Calculated properties

## Y2RuPt(001) slab (space group #123), terminated by a half-occupied layer of Pt over Y
r²SCAN results
γ_surf: 1.45 J m-2

## CsBi2Br7(011) slab (space group #2), terminated by 2 Br over CsBr
r2SCAN+rVV10 results
γ_surf: 0.21 J m-2

## SrCoRuO6(11-22) slab (space group #149), terminated by O over 2 O
r2SCAN+U results
γ_surf: 0.60 J m-2

## YTi2O5(010) slab (space group #59), terminated by O over Ti
r²SCAN results
γ_surf: 0.87 J m-2

## LaSn(010) slab (space group #63), terminated by La over Sn
r²SCAN results
γ_surf: 0.66 J m-2

## Ba3Ru2IrO9(10-11) slab (space group #166), terminated by a half-occupied layer of BaO over Ba
r²SCAN results
γ_surf: 0.85 J m-2

## BaPt2Ga2 (space group P21/c), (001) surface, ending in half a plane of Ba over Pt
r²SCAN results
γ_surf: 0.89 J m-2

## K2Hg7(10-10) slab (space group #164), terminated by a half-occupied layer of Hg over 2 Hg
r²SCAN results
γ_surf: 0.32 J m-2

## La2Au3Ga4Al(112) slab (space group #115), terminated by AuGa over La2AuGa2Al
r²SCAN results
γ_surf: 1.07 J m-2

## NASICON-type Ti2(PO4)3(01-12) slab, terminated by O over PO2
r²SCAN results
γ_surf: 0.38 J m-2

## CoSn3(100) slab (space group #64), terminated by 2 Sn over Co
r²SCAN results
γ_surf: 0.48 J m-2

## La3InTe2(011) slab (space group #71), terminated by a half-occupied layer of La over Te, La and In
r2SCAN+rVV10 results
γ_surf: 1.01 J m-2